Calculated properties

a vacuum-separated Hf0.5Zr0.5O2 (011) slab containing 8 cation planes and constructed from the non-centrosymmetric orthorhombic structure (space group Pca2_1) (polar axis c, Hf and Zr in alternate planes, at +1.5% biaxial strain, with 1 × (OH⁻ added on the positive face and H⁺ added on the negative face) per 39 Å² cell) was studied in one-shot HSE06 on r²SCAN+rVV10 orbitals and geometries (remark: not checked against measurements; rough, as the bare film leaves this phase), where its E_ads per charge pair put on the faces of the bare film by taking up H2O (negative if favourable) equals -0.705 eV.

a substrate-free HfO2 film 8 cation layers thick, cut parallel to the (100) plane of the tetragonal P42/nmc crystal (indices for (a, b, c) = (3.6, 3.6, 5.2) Å, 2 H2O(ads) per 37 Å² on each side) was studied in PBEsol on r²SCAN+rVV10 geometries (remark: the same calculation in r2SCAN+rVV10 missed its lab check; rough, as the bare film leaves this phase), where its adsorption energy per H2O relative to the bare film (negative if favorable) equals -1.316 eV.

a substrate-free ZrO2 film 8 cation layers thick, cut parallel to the (100) plane of the tetragonal P42/nmc crystal (indices for (a, b, c) = (3.6, 3.6, 5.2) Å, 2 H2O(ads) per 37 Å² on each side) was studied in one-shot HSE06 on r²SCAN+rVV10 orbitals and geometries (remark: the same calculation in r2SCAN+rVV10 missed its lab check; rough, as the bare film leaves this phase), where its adsorption energy per H2O relative to the bare film (negative if favorable) equals -1.153 eV.